Computed values

We ran DFT-r2SCAN on UNi2Ge2 (I4/mmm) and found that its density of states within about 0.4 eV of the Fermi level is 0.922 states/eV per atom, its spin polarisation near the Fermi level is 12.36 % and its largest spin moment on one atom is 2.487 μB.